Relaxed structures from a DFT study of SiH2CH3 adsorbed on Si-terminated MnP-type RhSi(011) (axes b < a < c) precovered with 8.8 CH3 per nm²

They can include metastable forms and reference structures, such as a clean host or a free molecule. Learned potentials proposed many of the starting structures, and made any amorphous part.

A slab (C15H47Rh48Si49), relaxed in rev-vdW-DF2 with the first 48 atoms held:
159
Lattice="13.2151 0 0 -5.5688 11.9845 0 0 0 25" pbc="T T F"
Si 12.645 1.027 6
Si 5.431 1.414 6
Si 7.949 4.023 6
Si 0.735 4.41 6
Si 3.253 7.019 6
Si 9.255 7.406 6
Si -1.443 10.016 6
Si 4.559 10.403 6
Rh 10.353 0.718 6.726
Rh 1.421 2.201 6.726
Rh 5.657 3.714 6.726
Rh 9.94 5.197 6.726
Rh 0.961 6.71 6.726
Rh 5.244 8.194 6.726
Rh -3.735 9.707 6.726
Rh 0.548 11.19 6.726
Rh 3.475 0.243 6.992
Rh 7.711 1.756 6.992
Rh -1.221 3.239 6.992
Rh 3.015 4.752 6.992
Rh 7.298 6.235 6.992
Rh -1.681 7.748 6.992
Rh 2.602 9.231 6.992
Rh 6.838 10.744 6.992
Si 3.701 2.543 7.718
Si 9.702 2.93 7.718
Si -0.995 5.539 7.718
Si 5.006 5.926 7.718
Si 7.524 8.535 7.718
Si 0.31 8.922 7.718
Si 2.828 11.531 7.718
Si -4.386 11.918 7.718
Si 0.161 2.173 8.795
Si 6.162 2.559 8.795
Si 8.68 5.169 8.795
Si 1.466 5.556 8.795
Si 3.984 8.165 8.795
Si -3.23 8.552 8.795
Si -0.712 11.161 8.795
Si 5.289 11.548 8.795
Rh 6.848 0.35 9.521
Rh 11.084 1.863 9.521
Rh 2.152 3.346 9.521
Rh 6.388 4.859 9.521
Rh -2.544 6.343 9.521
Rh 1.692 7.856 9.521
Rh 5.975 9.339 9.521
Rh -3.004 10.852 9.521
Rh 4.222 1.38 9.738
Rh 8.429 2.915 9.745
Rh -0.467 4.392 9.719
Rh 3.343 10.365 9.737
Rh 3.733 5.909 9.767
Rh 8.042 7.377 9.762
Rh -0.96 8.896 9.76
Rh 7.59 11.956 9.766
Si 4.409 3.712 10.448
Si 9.103 0.716 10.459
Si 1.966 1.089 10.473
Si 10.469 4.057 10.465
Si -0.264 6.691 10.509
Si 5.76 7.063 10.491
Si 8.223 9.713 10.457
Si 1.07 10.054 10.459
Si 5.65 0.402 11.614
Si 0.9 3.364 11.628
Si 6.913 3.814 11.643
Si 9.452 6.351 11.634
Si 2.193 6.755 11.627
Si 4.771 9.381 11.646
Si -2.485 9.746 11.605
Si 11.6 0.773 11.69
Rh -1.412 3.11 12.187
Rh 6.783 10.538 12.157
Rh 3.358 0.034 12.256
Rh 7.59 1.6 12.313
Rh 2.871 4.506 12.345
Rh -1.818 7.546 12.325
Rh 2.473 9.043 12.317
Rh 4.954 2.611 12.378
Rh 9.193 4.089 12.397
Rh 7.169 6.085 12.352
Rh 4.483 7.09 12.419
Rh 8.799 8.578 12.412
Rh -0.194 10.096 12.4
Rh 4.064 11.568 12.387
Rh 0.62 1.086 12.464
Rh 0.248 5.577 12.597
Si 9.88 1.886 13.273
Si 2.736 2.188 13.307
Si 5.137 4.915 13.306
Si -2.03 5.196 13.348
Si 6.52 8.338 13.269
Si -4.325 10.907 13.308
Si 1.821 11.264 13.273
Si 0.436 7.954 13.354
H 0.11 5.097 14.187
C -2.673 8.067 14.246
C -1.397 11.365 14.17
C 6.993 2.132 14.31
H -3.791 8.159 14.316
C 3.364 8.784 14.261
H -0.786 10.419 14.254
Si 1.87 5.202 14.381
C 7.863 5.782 14.369
H 3.914 7.824 14.386
C 0.034 1.632 14.471
H 5.93 1.914 14.511
H -0.372 2.649 14.542
H 7.156 3.196 14.478
H 8.753 6.384 14.547
H 4.081 9.591 14.457
H 4.807 0.173 14.564
H 8.126 4.732 14.577
H -2.269 9.025 14.57
H 12.468 0.903 14.702
H 2.431 6.523 14.77
H -2.213 11.168 14.867
H 7.584 1.568 15.03
H -2.436 7.305 14.991
H 2.592 8.783 15.028
H 7.089 6.08 15.077
H 0.857 1.522 15.178
C 10.015 1.795 15.177
C 3.094 2.02 15.18
C 5.084 4.832 15.219
C 6.396 8.492 15.173
C -4.418 10.785 15.216
C 1.698 11.199 15.181
H 4.174 2.158 15.326
C -2.177 5.015 15.251
C 0.246 7.996 15.27
H 6.032 9.495 15.439
H 2.846 1.018 15.541
H 11.041 1.962 15.52
H -1.74 4.035 15.49
H 4.192 4.271 15.516
H 1.338 10.215 15.493
H 7.724 10.824 15.451
H 9.691 0.814 15.551
H 9.381 2.57 15.634
H 10.004 5.019 15.618
H 4.997 5.847 15.636
H -0.336 7.118 15.573
H 5.716 7.755 15.62
H 7.389 8.362 15.625
H -0.319 8.884 15.588
H -4.014 9.85 15.622
H 2.691 11.348 15.631
H 1.018 11.945 15.604
H 5.949 4.343 15.685
H -3.95 11.623 15.745
H 2.585 2.74 15.817
H -1.609 5.765 15.819
H 1.187 7.968 15.831
C 1.45 4.601 16.146
H 0.864 3.676 16.215
H 0.837 5.421 16.555
H 2.343 4.527 16.784

A slab (C15H47Rh48Si49), relaxed in rev-vdW-DF2 with the first 48 atoms held:
159
Lattice="13.2151 0 0 -5.5688 11.9845 0 0 0 25" pbc="T T F"
Si 12.645 1.027 6
Si 5.431 1.414 6
Si 7.949 4.023 6
Si 0.735 4.41 6
Si 3.253 7.019 6
Si 9.255 7.406 6
Si -1.443 10.016 6
Si 4.559 10.403 6
Rh 10.353 0.718 6.726
Rh 1.421 2.201 6.726
Rh 5.657 3.714 6.726
Rh 9.94 5.197 6.726
Rh 0.961 6.71 6.726
Rh 5.244 8.194 6.726
Rh -3.735 9.707 6.726
Rh 0.548 11.19 6.726
Rh 3.475 0.243 6.992
Rh 7.711 1.756 6.992
Rh -1.221 3.239 6.992
Rh 3.015 4.752 6.992
Rh 7.298 6.235 6.992
Rh -1.681 7.748 6.992
Rh 2.602 9.231 6.992
Rh 6.838 10.744 6.992
Si 3.701 2.543 7.718
Si 9.702 2.93 7.718
Si -0.995 5.539 7.718
Si 5.006 5.926 7.718
Si 7.524 8.535 7.718
Si 0.31 8.922 7.718
Si 2.828 11.531 7.718
Si -4.386 11.918 7.718
Si 0.161 2.173 8.795
Si 6.162 2.559 8.795
Si 8.68 5.169 8.795
Si 1.466 5.556 8.795
Si 3.984 8.165 8.795
Si -3.23 8.552 8.795
Si -0.712 11.161 8.795
Si 5.289 11.548 8.795
Rh 6.848 0.35 9.521
Rh 11.084 1.863 9.521
Rh 2.152 3.346 9.521
Rh 6.388 4.859 9.521
Rh -2.544 6.343 9.521
Rh 1.692 7.856 9.521
Rh 5.975 9.339 9.521
Rh -3.004 10.852 9.521
Rh 3.737 5.907 9.741
Rh 8.041 7.373 9.739
Rh 3.364 10.389 9.712
Rh 4.217 1.384 9.752
Rh 8.435 2.905 9.762
Rh -0.473 4.383 9.756
Rh -0.961 8.905 9.758
Rh 7.554 11.896 9.778
Si 9.123 0.7 10.506
Si 1.936 1.068 10.483
Si 4.409 3.71 10.465
Si 10.468 4.062 10.458
Si -0.274 6.708 10.48
Si 5.767 7.063 10.467
Si 8.222 9.699 10.469
Si 1.085 10.054 10.456
Si 5.642 0.381 11.614
Si 11.599 0.767 11.63
Si 0.956 3.381 11.621
Si 6.93 3.781 11.607
Si 9.506 6.405 11.619
Si 2.261 6.837 11.646
Si 4.746 9.38 11.639
Si -2.479 9.777 11.639
Rh 2.449 9.154 12.177
Rh 3.366 0.069 12.307
Rh 7.562 1.584 12.329
Rh -1.322 3.04 12.297
Rh 2.901 4.598 12.293
Rh 7.222 6.044 12.278
Rh -1.772 7.582 12.343
Rh 0.679 1.09 12.444
Rh 4.966 2.609 12.423
Rh 9.232 4.116 12.403
Rh 0.3 5.602 12.42
Rh 4.548 7.101 12.412
Rh 8.774 8.595 12.4
Rh -0.19 10.101 12.397
Rh 6.698 10.526 12.375
Rh 4.084 11.646 12.605
Si 9.821 1.987 13.338
Si 2.72 2.267 13.283
Si 5.164 4.923 13.278
Si -1.93 5.25 13.284
Si 0.557 7.952 13.266
Si -4.232 10.886 13.311
Si 1.817 11.206 13.338
Si 6.549 8.179 13.371
C -0.479 2.464 14.207
C 2.18 5.207 14.235
C 8.104 5.496 14.174
H 0.01 1.448 14.311
C 6.696 2.107 14.251
H 5.579 2.235 14.325
H 8.547 4.47 14.296
H 3.967 11.445 14.278
C -1.382 11.641 14.261
H 1.069 5.178 14.383
H 8.876 6.213 14.449
C -2.336 8.075 14.36
H -0.998 10.606 14.403
Si 5.409 10.604 14.392
H 5.007 0.338 14.482
H 0.244 3.21 14.54
H 2.514 6.225 14.453
H -2.119 9.127 14.537
H 7.126 3.048 14.598
H -3.411 7.92 14.561
H 4.675 9.357 14.805
H 11.931 2.404 14.937
H 7.316 5.522 14.923
H 6.899 1.325 14.984
H 2.583 4.535 14.987
H -2.159 11.773 15.011
H -1.772 7.474 15.073
C 2.595 2.159 15.198
C 5.076 4.816 15.194
C -1.962 5.144 15.197
C 0.743 7.901 15.17
C -4.214 10.662 15.211
C 1.74 11.031 15.248
C 9.639 2.06 15.251
C 6.767 7.966 15.279
H 1.801 8.024 15.441
H 2.091 1.223 15.461
H 8.876 1.332 15.543
H 4.417 3.986 15.469
H 11.155 4.098 15.499
H 7.796 7.653 15.507
H 8.253 9.905 15.456
H 2.281 10.097 15.46
H 3.598 2.127 15.65
H 9.285 3.051 15.566
H -1.015 5.519 15.612
H 4.628 5.739 15.592
H 0.386 6.96 15.608
H 6.085 7.183 15.633
H 0.18 8.728 15.623
H -3.261 10.318 15.628
H 2.029 2.966 15.675
H 6.027 4.644 15.709
H 10.435 5.705 15.666
H 0.725 10.945 15.656
H -4.498 11.592 15.724
H 10.534 1.826 15.834
H 2.26 11.829 15.794
H 12.074 0.331 15.919
H 6.556 8.856 15.876
C 5.936 11.387 16.041
H 6.543 10.699 16.643
H 5.019 11.605 16.61

A slab (C15H47Rh48Si49), relaxed in rev-vdW-DF2 with the first 48 atoms held:
159
Lattice="13.2151 0 0 -5.5688 11.9845 0 0 0 25" pbc="T T F"
Si 12.645 1.027 6
Si 5.431 1.414 6
Si 7.949 4.023 6
Si 0.735 4.41 6
Si 3.253 7.019 6
Si 9.255 7.406 6
Si -1.443 10.016 6
Si 4.559 10.403 6
Rh 10.353 0.718 6.726
Rh 1.421 2.201 6.726
Rh 5.657 3.714 6.726
Rh 9.94 5.197 6.726
Rh 0.961 6.71 6.726
Rh 5.244 8.194 6.726
Rh -3.735 9.707 6.726
Rh 0.548 11.19 6.726
Rh 3.475 0.243 6.992
Rh 7.711 1.756 6.992
Rh -1.221 3.239 6.992
Rh 3.015 4.752 6.992
Rh 7.298 6.235 6.992
Rh -1.681 7.748 6.992
Rh 2.602 9.231 6.992
Rh 6.838 10.744 6.992
Si 3.701 2.543 7.718
Si 9.702 2.93 7.718
Si -0.995 5.539 7.718
Si 5.006 5.926 7.718
Si 7.524 8.535 7.718
Si 0.31 8.922 7.718
Si 2.828 11.531 7.718
Si -4.386 11.918 7.718
Si 0.161 2.173 8.795
Si 6.162 2.559 8.795
Si 8.68 5.169 8.795
Si 1.466 5.556 8.795
Si 3.984 8.165 8.795
Si -3.23 8.552 8.795
Si -0.712 11.161 8.795
Si 5.289 11.548 8.795
Rh 6.848 0.35 9.521
Rh 11.084 1.863 9.521
Rh 2.152 3.346 9.521
Rh 6.388 4.859 9.521
Rh -2.544 6.343 9.521
Rh 1.692 7.856 9.521
Rh 5.975 9.339 9.521
Rh -3.004 10.852 9.521
Rh 8.044 7.37 9.743
Rh -0.961 8.913 9.746
Rh 3.363 10.388 9.731
Rh 4.22 1.388 9.75
Rh 8.434 2.91 9.76
Rh -0.439 4.423 9.763
Rh 3.757 5.952 9.771
Rh 7.552 11.892 9.752
Si 10.478 4.059 10.446
Si 9.134 0.706 10.506
Si 1.939 1.061 10.477
Si 4.39 3.715 10.483
Si -0.277 6.737 10.459
Si 5.782 7.083 10.489
Si 8.233 9.698 10.453
Si 1.088 10.048 10.466
Si 5.652 0.377 11.622
Si 6.897 3.759 11.616
Si 9.461 6.366 11.604
Si 4.725 9.35 11.645
Si -2.473 9.78 11.623
Si 11.615 0.777 11.675
Si 0.925 3.327 11.685
Si 2.218 6.761 11.676
Rh -1.414 3.092 12.166
Rh 2.953 4.513 12.208
Rh 2.407 9.097 12.21
Rh 3.373 0.07 12.309
Rh 7.592 1.565 12.327
Rh 7.168 6.038 12.284
Rh -1.804 7.546 12.279
Rh 6.717 10.502 12.332
Rh 0.673 1.055 12.412
Rh 4.971 2.579 12.423
Rh 9.181 4.116 12.383
Rh 0.283 5.488 12.437
Rh 8.791 8.578 12.388
Rh -0.196 10.091 12.384
Rh 4.439 7.075 12.498
Rh 4.086 11.589 12.582
Si 9.896 1.992 13.302
Si 2.681 2.236 13.284
Si 5.099 4.908 13.323
Si -1.939 5.18 13.295
Si 0.432 7.897 13.267
Si -4.22 10.88 13.293
Si 1.814 11.204 13.336
Si 6.572 8.173 13.376
C 8.02 5.42 14.188
C -2.579 8.001 14.239
C 6.827 2.082 14.279
H 8.546 4.428 14.26
H -3.683 8.149 14.309
H 3.995 11.421 14.255
C -1.418 11.681 14.285
H 5.714 2.082 14.376
C 1.04 5.031 14.402
H 2.137 4.953 14.441
Si 5.541 10.762 14.376
H 5.032 0.308 14.474
H 8.736 6.17 14.523
C 3.667 7.503 14.482
H -1.142 10.623 14.467
H 7.166 3.081 14.551
H 0.613 4.053 14.643
H 3.218 8.503 14.553
H -2.124 8.932 14.574
H 2.9 6.754 14.688
H 7.222 5.321 14.927
H 7.174 1.372 15.031
H -2.36 7.215 14.962
H 4.915 9.57 15.001
H -2.184 11.937 15.015
H 0.725 5.779 15.129
C 9.844 2.097 15.207
C 2.564 2.292 15.194
C 5 4.729 15.227
C -1.982 5.032 15.2
H 4.47 7.433 15.217
C 0.405 8.061 15.171
C -4.12 10.677 15.186
C 6.896 7.998 15.276
C 1.759 11.062 15.251
H -1.574 4.037 15.423
H 7.961 7.793 15.444
H 0.06 9.074 15.417
H 9.303 3.002 15.512
H 3.931 4.73 15.479
H 8.299 10.001 15.504
H 2.174 10.074 15.494
H -3.175 10.25 15.534
H 12.347 0.609 15.63
H 9.328 1.236 15.647
H 1.791 1.6 15.557
H 3.53 1.997 15.629
H 10.851 2.154 15.634
H 2.318 3.289 15.57
H 5.431 3.791 15.598
H 10.231 5.1 15.641
H -0.297 7.359 15.636
H 1.393 7.922 15.628
H -1.332 5.759 15.701
H 6.341 7.148 15.688
H 0.755 11.131 15.69
H -4.263 11.641 15.691
H 2.399 11.806 15.745
H 5.452 5.559 15.784
H 6.621 8.87 15.876
C 6.191 11.701 15.884
H 10.905 0.011 16.509
H 6.818 11.034 16.487

A slab (C15H47Rh48Si49), relaxed in rev-vdW-DF2 with the first 48 atoms held:
159
Lattice="13.2151 0 0 -5.5688 11.9845 0 0 0 25" pbc="T T F"
Si 12.645 1.027 6
Si 5.431 1.414 6
Si 7.949 4.023 6
Si 0.735 4.41 6
Si 3.253 7.019 6
Si 9.255 7.406 6
Si -1.443 10.016 6
Si 4.559 10.403 6
Rh 10.353 0.718 6.726
Rh 1.421 2.201 6.726
Rh 5.657 3.714 6.726
Rh 9.94 5.197 6.726
Rh 0.961 6.71 6.726
Rh 5.244 8.194 6.726
Rh -3.735 9.707 6.726
Rh 0.548 11.19 6.726
Rh 3.475 0.243 6.992
Rh 7.711 1.756 6.992
Rh -1.221 3.239 6.992
Rh 3.015 4.752 6.992
Rh 7.298 6.235 6.992
Rh -1.681 7.748 6.992
Rh 2.602 9.231 6.992
Rh 6.838 10.744 6.992
Si 3.701 2.543 7.718
Si 9.702 2.93 7.718
Si -0.995 5.539 7.718
Si 5.006 5.926 7.718
Si 7.524 8.535 7.718
Si 0.31 8.922 7.718
Si 2.828 11.531 7.718
Si -4.386 11.918 7.718
Si 0.161 2.173 8.795
Si 6.162 2.559 8.795
Si 8.68 5.169 8.795
Si 1.466 5.556 8.795
Si 3.984 8.165 8.795
Si -3.23 8.552 8.795
Si -0.712 11.161 8.795
Si 5.289 11.548 8.795
Rh 6.848 0.35 9.521
Rh 11.084 1.863 9.521
Rh 2.152 3.346 9.521
Rh 6.388 4.859 9.521
Rh -2.544 6.343 9.521
Rh 1.692 7.856 9.521
Rh 5.975 9.339 9.521
Rh -3.004 10.852 9.521
Rh -0.478 4.373 9.735
Rh 8.045 7.373 9.741
Rh -0.963 8.906 9.743
Rh 3.359 10.383 9.718
Rh 4.219 1.387 9.76
Rh 8.431 2.904 9.755
Rh 3.766 5.965 9.765
Rh 7.557 11.902 9.777
Si 10.461 4.064 10.449
Si 9.126 0.697 10.502
Si 1.936 1.073 10.495
Si 4.394 3.725 10.463
Si -0.286 6.707 10.459
Si 5.791 7.084 10.48
Si 8.226 9.703 10.46
Si 1.081 10.047 10.459
Si 5.627 0.356 11.625
Si 11.594 0.757 11.631
Si 0.965 3.393 11.648
Si 6.905 3.765 11.605
Si 9.47 6.397 11.613
Si 4.736 9.353 11.638
Si -2.483 9.803 11.642
Si 2.227 6.77 11.696
Rh 2.97 4.547 12.178
Rh 2.422 9.111 12.185
Rh 3.353 0.092 12.342
Rh 7.568 1.558 12.304
Rh -1.343 3.045 12.279
Rh 7.186 6.033 12.278
Rh -1.801 7.58 12.302
Rh 0.661 1.099 12.44
Rh 4.979 2.583 12.41
Rh 9.201 4.109 12.389
Rh 0.257 5.578 12.388
Rh 8.773 8.601 12.391
Rh -0.199 10.074 12.386
Rh 6.699 10.517 12.359
Rh 4.457 7.069 12.486
Rh 4.075 11.608 12.599
Si 9.809 1.975 13.32
Si 2.703 2.345 13.271
Si 5.089 4.912 13.322
Si -1.978 5.248 13.258
Si 0.483 7.879 13.274
Si -4.236 10.907 13.312
Si 1.791 11.184 13.33
Si 6.559 8.172 13.37
C 6.713 2.074 14.223
C -0.491 2.559 14.202
C 8.018 5.399 14.186
H 0.019 1.557 14.319
H 5.595 2.169 14.298
H 8.587 4.429 14.257
C -2.412 8.084 14.298
H 3.939 11.387 14.264
Si 5.488 10.72 14.392
C -1.493 11.784 14.351
H 4.992 0.365 14.511
H 0.232 3.326 14.49
C 3.705 7.415 14.487
H -3.497 7.957 14.471
H -2.166 9.126 14.493
H 7.121 3.029 14.553
H 8.698 6.168 14.551
H 3.238 8.403 14.56
H -1.272 10.726 14.572
H 2.953 6.638 14.664
H 11.93 2.52 14.943
H 7.214 5.251 14.909
H 4.853 9.489 14.924
H 6.943 1.308 14.965
H -1.892 7.459 15.02
H 3.324 0.139 15.064
C 9.612 2.026 15.234
C 2.552 2.493 15.175
C 5.01 4.738 15.227
C -2.044 5.132 15.166
H 4.507 7.349 15.224
C 0.567 7.819 15.184
C -4.185 10.744 15.212
C 1.674 10.989 15.236
C 6.917 7.994 15.261
H 2.175 3.491 15.439
H 8.003 7.928 15.413
H 8.991 1.176 15.536
H 9.083 2.941 15.534
H 10.888 4.116 15.453
H 3.94 4.76 15.475
H 2.214 10.057 15.462
H 8.22 10.082 15.524
H 1.874 1.745 15.607
H 3.54 2.374 15.641
H 5.428 3.798 15.603
H -1.046 5.327 15.589
H 10.458 5.817 15.639
H 0.243 6.84 15.56
H 1.579 8.002 15.557
H -0.094 8.59 15.606
H -3.251 10.327 15.603
H 0.646 10.883 15.603
H 6.485 7.067 15.651
H -4.341 11.725 15.686
H 10.531 1.969 15.824
H 5.476 5.564 15.778
H 2.163 11.786 15.813
H 12.176 0.489 15.898
H 6.539 8.808 15.887
C 6.019 11.556 16.01
H 6.603 10.849 16.613
H 5.102 11.784 16.574

A slab (C15H47Rh48Si49), relaxed in rev-vdW-DF2 with the first 48 atoms held:
159
Lattice="13.2151 0 0 -5.5688 11.9845 0 0 0 25" pbc="T T F"
Si 12.645 1.027 6
Si 5.431 1.414 6
Si 7.949 4.023 6
Si 0.735 4.41 6
Si 3.253 7.019 6
Si 9.255 7.406 6
Si -1.443 10.016 6
Si 4.559 10.403 6
Rh 10.353 0.718 6.726
Rh 1.421 2.201 6.726
Rh 5.657 3.714 6.726
Rh 9.94 5.197 6.726
Rh 0.961 6.71 6.726
Rh 5.244 8.194 6.726
Rh -3.735 9.707 6.726
Rh 0.548 11.19 6.726
Rh 3.475 0.243 6.992
Rh 7.711 1.756 6.992
Rh -1.221 3.239 6.992
Rh 3.015 4.752 6.992
Rh 7.298 6.235 6.992
Rh -1.681 7.748 6.992
Rh 2.602 9.231 6.992
Rh 6.838 10.744 6.992
Si 3.701 2.543 7.718
Si 9.702 2.93 7.718
Si -0.995 5.539 7.718
Si 5.006 5.926 7.718
Si 7.524 8.535 7.718
Si 0.31 8.922 7.718
Si 2.828 11.531 7.718
Si -4.386 11.918 7.718
Si 0.161 2.173 8.795
Si 6.162 2.559 8.795
Si 8.68 5.169 8.795
Si 1.466 5.556 8.795
Si 3.984 8.165 8.795
Si -3.23 8.552 8.795
Si -0.712 11.161 8.795
Si 5.289 11.548 8.795
Rh 6.848 0.35 9.521
Rh 11.084 1.863 9.521
Rh 2.152 3.346 9.521
Rh 6.388 4.859 9.521
Rh -2.544 6.343 9.521
Rh 1.692 7.856 9.521
Rh 5.975 9.339 9.521
Rh -3.004 10.852 9.521
Rh 8.053 7.381 9.717
Rh -0.964 8.896 9.736
Rh 3.349 10.373 9.74
Rh 4.255 1.429 9.757
Rh 8.45 2.952 9.767
Rh -0.46 4.393 9.781
Rh 3.736 5.918 9.77
Rh 7.562 11.904 9.771
Si 1.077 10.048 10.449
Si 9.089 0.719 10.485
Si 1.952 1.071 10.465
Si 4.418 3.738 10.462
Si 10.487 4.076 10.484
Si -0.271 6.71 10.493
Si 5.775 7.063 10.464
Si 8.239 9.694 10.489
Si 11.6 0.762 11.64
Si 0.937 3.372 11.622
Si 9.431 6.327 11.642
Si 2.204 6.758 11.62
Si 4.794 9.377 11.624
Si -2.465 9.789 11.646
Si 5.628 0.36 11.676
Si 6.898 3.765 11.672
Rh 3.299 0.116 12.162
Rh 7.651 1.52 12.218
Rh 7.101 6.104 12.173
Rh -1.359 3.023 12.325
Rh 2.908 4.525 12.349
Rh -1.818 7.543 12.285
Rh 2.494 9.043 12.306
Rh 0.675 1.119 12.428
Rh 4.486 7.106 12.406
Rh 8.81 8.561 12.427
Rh -0.191 10.067 12.362
Rh 6.745 10.553 12.36
Rh 4.09 11.559 12.41
Rh 4.981 2.508 12.45
Rh 9.117 4.05 12.463
Rh 0.252 5.576 12.543
Si 9.808 1.886 13.328
Si 2.764 2.188 13.34
Si 5.14 4.928 13.303
Si -2.033 5.207 13.343
Si 0.436 7.951 13.319
Si 6.581 8.212 13.279
Si -4.15 10.928 13.274
Si 1.807 11.212 13.271
C -0.496 2.398 14.217
H 0.251 5.21 14.203
C -2.659 8.065 14.215
C 3.426 8.636 14.21
H 0.091 1.435 14.303
H 3.936 7.647 14.334
H 9.439 7.974 14.335
C 5.802 2.002 14.388
H 6.902 1.972 14.434
C 8.361 4.481 14.448
Si 1.924 5.208 14.39
C 6.133 11.035 14.372
H -2.364 9.081 14.478
H 4.165 9.399 14.456
H 5.041 10.951 14.523
H 11.974 0.08 14.603
H 5.418 1.006 14.625
H 0.166 3.189 14.568
H 7.406 3.968 14.559
H 8.229 5.553 14.642
H 2.328 6.591 14.733
H 11.923 2.241 14.947
H -2.272 7.383 14.97
H 2.644 8.626 14.968
H 5.458 2.727 15.126
H 6.612 10.369 15.092
C 9.709 1.689 15.232
C 2.787 1.922 15.226
H 9.068 4.069 15.166
C 5.126 5.055 15.216
C 6.629 8.032 15.184
C 0.237 8.151 15.217
C -3.972 10.848 15.177
C 1.674 11.253 15.178
C -2.052 5.185 15.261
H 3.343 0.987 15.379
H 6.866 6.983 15.403
H -0.431 9.007 15.398
H 8.653 1.823 15.505
H 4.692 6.029 15.485
H 0.706 10.86 15.517
H -2.919 10.972 15.465
H 7.361 0.276 15.587
H 10.018 0.689 15.561
H 11.236 4.139 15.586
H 7.425 8.648 15.623
H -4.325 9.895 15.591
H 2.468 10.622 15.604
H -4.546 11.66 15.646
H 1.792 1.801 15.667
H 4.488 4.275 15.65
H 6.113 4.983 15.69
H 10.268 5.619 15.721
H -1.174 5.702 15.663
H -0.239 7.27 15.66
H 5.684 8.282 15.687
H 10.275 2.431 15.812
H 3.318 2.71 15.769
H 1.164 8.335 15.77
C 1.662 4.629 16.194
H 1.137 3.683 16.353
H 1.059 5.44 16.635
H 2.615 4.606 16.742

A slab (C14H42Rh48Si48), relaxed in rev-vdW-DF2 with the first 48 atoms held:
152
Lattice="13.2151 0 0 -5.5688 11.9845 0 0 0 25" pbc="T T F"
Si 12.645 1.027 6
Si 5.431 1.414 6
Si 7.949 4.023 6
Si 0.735 4.41 6
Si 3.253 7.019 6
Si 9.255 7.406 6
Si -1.443 10.016 6
Si 4.559 10.403 6
Rh 10.353 0.718 6.726
Rh 1.421 2.201 6.726
Rh 5.657 3.714 6.726
Rh 9.94 5.197 6.726
Rh 0.961 6.71 6.726
Rh 5.244 8.194 6.726
Rh -3.735 9.707 6.726
Rh 0.548 11.19 6.726
Rh 3.475 0.243 6.992
Rh 7.711 1.756 6.992
Rh -1.221 3.239 6.992
Rh 3.015 4.752 6.992
Rh 7.298 6.235 6.992
Rh -1.681 7.748 6.992
Rh 2.602 9.231 6.992
Rh 6.838 10.744 6.992
Si 3.701 2.543 7.718
Si 9.702 2.93 7.718
Si -0.995 5.539 7.718
Si 5.006 5.926 7.718
Si 7.524 8.535 7.718
Si 0.31 8.922 7.718
Si 2.828 11.531 7.718
Si -4.386 11.918 7.718
Si 0.161 2.173 8.795
Si 6.162 2.559 8.795
Si 8.68 5.169 8.795
Si 1.466 5.556 8.795
Si 3.984 8.165 8.795
Si -3.23 8.552 8.795
Si -0.712 11.161 8.795
Si 5.289 11.548 8.795
Rh 6.848 0.35 9.521
Rh 11.084 1.863 9.521
Rh 2.152 3.346 9.521
Rh 6.388 4.859 9.521
Rh -2.544 6.343 9.521
Rh 1.692 7.856 9.521
Rh 5.975 9.339 9.521
Rh -3.004 10.852 9.521
Rh 3.733 5.903 9.741
Rh 8.048 7.373 9.747
Rh 3.359 10.375 9.689
Rh 7.559 11.916 9.696
Rh 4.219 1.385 9.762
Rh 8.431 2.915 9.752
Rh -0.473 4.385 9.755
Rh -0.96 8.909 9.761
Si 8.232 9.706 10.445
Si 1.071 10.064 10.448
Si 9.105 0.719 10.458
Si 1.933 1.065 10.488
Si 4.415 3.71 10.483
Si 10.463 4.066 10.479
Si -0.285 6.709 10.491
Si 5.774 7.062 10.464
Si 5.651 0.401 11.627
Si 0.964 3.391 11.63
Si -2.483 9.774 11.64
Si 11.632 0.792 11.663
Si 6.95 3.823 11.652
Si 9.493 6.386 11.661
Si 2.242 6.811 11.652
Si 4.77 9.395 11.679
Rh 2.451 9.132 12.127
Rh 6.803 10.571 12.127
Rh 3.373 0.051 12.32
Rh 7.585 1.587 12.324
Rh -1.306 3.067 12.311
Rh 2.898 4.59 12.317
Rh 7.207 6.098 12.349
Rh 0.717 1.122 12.444
Rh 4.983 2.621 12.44
Rh 9.24 4.088 12.421
Rh 0.286 5.611 12.439
Rh 4.514 7.096 12.377
Rh -1.779 7.597 12.35
Rh 8.777 8.599 12.405
Rh -0.176 10.121 12.421
Rh 4.098 11.586 12.372
Si 6.465 8.349 13.25
Si 9.886 1.874 13.286
Si 2.742 2.251 13.307
Si 5.183 4.95 13.293
Si -1.979 5.267 13.309
Si 0.554 7.959 13.269
Si -4.301 10.906 13.29
Si 1.907 11.194 13.278
C 6.78 2.028 14.285
C -0.515 2.6 14.268
C 2.139 5.132 14.265
C -2.364 8.18 14.346
H -0.728 10.547 14.33
C -1.367 11.47 14.25
H -0.176 1.543 14.416
H 5.679 2.238 14.363
H 1.025 5.237 14.364
C 7.907 5.85 14.372
H 0.314 3.268 14.501
H 8.842 6.394 14.506
H -2.227 9.25 14.486
H 4.82 0.304 14.625
H 8.095 4.792 14.626
H 2.572 6.093 14.556
H -3.415 7.945 14.584
H 7.283 2.92 14.671
H 6.937 1.192 14.972
H 11.917 2.749 15.009
H 2.402 4.373 15.001
H -2.182 11.267 14.951
H 7.17 6.242 15.077
H -1.732 7.65 15.06
C 6.08 8.616 15.101
C 9.931 1.619 15.178
C 2.714 2.143 15.22
C 5.168 4.893 15.201
C -2.106 5.192 15.218
C 0.734 7.877 15.173
H 5.653 9.626 15.202
C -4.498 10.847 15.191
C 1.982 10.964 15.173
H 2.33 9.933 15.315
H 10.634 0.814 15.44
H 7.63 10.834 15.36
H 2.797 1.087 15.495
H 8.93 1.324 15.503
H 10.557 4.291 15.509
H 1.796 7.882 15.455
H 5.335 7.899 15.472
H 4.277 4.367 15.552
H 6.048 4.391 15.618
H 5.13 5.911 15.615
H 0.274 6.971 15.591
H 0.259 8.752 15.638
H -4.073 9.941 15.649
H 1.795 2.53 15.679
H 3.575 2.654 15.672
H -1.101 5.135 15.665
H -2.629 6.044 15.661
H 6.979 8.554 15.731
H 1.017 11.075 15.689
H 2.717 11.62 15.653
H -4.096 11.728 15.707
H 10.199 2.511 15.759
